Calculated properties

Within DFT (PBE), Co6Fe4NiPt [Fmm2] (remark: doubtful: it includes the strain energy of another functional's geometry) is found to have a ΔH$_{mix}$ relative to Co$_{3}$Fe$_{2}$Ni (Pmm2) and Co$_{3}$Fe$_{2}$Pt (Pmm2) of -4.341 meV per atom.